formula  case  functional  remark  base-10 logarithm of the reverse rate constant (s⁻¹) including zero-point energy at 125 °C  base-10 logarithm of the reverse rate constant (s⁻¹) including zero-point energy at 400 °C
oxygen vacancy near the HfSiO4/Si(001) interface  0.4 Å into the amorphous HfSiO4 from interface 1, the upper (001) face of Si against HfSiO4, total charge +1, reaction: H in the O vacancy → the vacancy + H on a nearby anion  HSE06 + transition-state theory with a kT/h prefactor  one path at one site in one model; the products have a lower arrangement; not checked against measurements  9.5  11.1
Si dangling bond backed by two Si and one O near the SiO2/Si0.75Ge0.25(001) interface, with the Si0.75Ge0.25 strained to Si  0.7 Å into the Si0.75Ge0.25 from interface 2, total charge +1, reaction: Si-H → bare Si + H in a nearby bond  HISS + transition-state theory with a kT/h prefactor  one path at one site in one model; the same calculation in HSE06 missed its lab check  2.6  7.1
O vacancy near the interface of amorphous Al2O3 on the (001) surface of bixbyite In2O3  7.3 Å into the bixbyite In2O3 from interface 1, total charge 0, reaction: the O vacancy + H2 → 2 H on its cations  r2SCAN+rVV10 + transition-state theory with a kT/h prefactor  one path at one site in one model; an end point may not be fully relaxed; may include a change elsewhere in the stack; not checked against measurements  -3.0  3.7
a Si dangling bond (backed by three O) near the interface of SiO2 on the polar faces of 4H-SiC  4.6 Å into the amorphous SiO2 from interface 1, the Si face, (0001), of 4H-SiC against SiO2, total charge 0, reaction: Si-H + NH3 → Si-NH2 + H2  HSE06 + transition-state theory with a kT/h prefactor  one path at one site in one model; an end point may not be fully relaxed; more than one step, with one saddle converged; not checked against measurements  -18.0  -5.2
near-interface regular oxygen atom, a-Al2O3 on a-In3GaZn2O8  4.2 Å into the amorphous In3GaZn2O8 from interface 2, total charge +1, reaction: O-H → H on another O, sought towards the channel's middle  HISS + transition-state theory with a kT/h prefactor  one path at one site in one model; the products have a lower arrangement; not checked against measurements  7.6  10.0
oxygen vacancy near the a-SiO2/a-InGaZnO4 interface  3.1 Å into the amorphous InGaZnO4 from interface 2, total charge +1, reaction: H in the O vacancy → the vacancy + H on a nearby anion  HSE06 + transition-state theory with a kT/h prefactor  one path at one site in one model; the products have a lower arrangement; not checked against measurements  6.8  9.5
a Si dangling bond (backed by two O and one Si) near the interface of SiO2 on Si(001) (model 2)  0.9 Å into the amorphous SiO2 from interface 1, total charge 0, reaction: Si-H + HF → Si-F + H2  RPBE + transition-state theory with a kT/h prefactor  one path at one site in one model; not checked against measurements  -21.5  -7.2
oxygen vacancy near the a-Al2O3/a-InGaZnO4 interface  0.6 Å into the amorphous Al2O3 from interface 1, total charge 0, reaction: the O vacancy + H2 → 2 H on its cations  HISS + transition-state theory with a kT/h prefactor  one path at one site in one model; an end point may not be fully relaxed; may include a change elsewhere in the stack; its electrons have left the vacancy; not checked against measurements  2.7  7.1
Ge dangling bond back-bonded to three Ge atoms near the GeO2/Ge(001) interface  0.9 Å into the Ge from interface 1, total charge 0, reaction: Ge-H + H2O → Ge-OH + H2  HISS + transition-state theory with a kT/h prefactor  one path at one site in one model; the products have a lower arrangement; not checked against measurements  2.6  7.1
Ga dangling bond with two As and one O back-bond near the Al2O3/Ga-terminated GaAs(001) interface  0.5 Å into the GaAs from interface 2, the lower cation-terminated (001) face of GaAs against Al2O3, total charge 0, reaction: Ga• + NH3 → Ga-NH2 + H  LC-ωPBE + transition-state theory with a kT/h prefactor  one path at one site in one model; the released atom ends up bonded, not free; not checked against measurements  5.1  8.5
near-interface regular oxygen atom, a-Al2O3 on a-InGaZn4O7  0.2 Å into the amorphous Al2O3 from interface 1, total charge +1, reaction: O-H → H on another O, sought towards the channel's middle  HISS + transition-state theory with a kT/h prefactor  one path at one site in one model; not checked against measurements  -2.7  3.9
oxygen vacancy near the a-HfO2/a-In3GaZn2O8 interface  1.2 Å into the amorphous HfO2 from interface 2, total charge +1, reaction: H in the O vacancy → the vacancy + H on a nearby anion  HSE06 + transition-state theory with a kT/h prefactor  one path at one site in one model; the products have a lower arrangement; not checked against measurements  9.2  11.0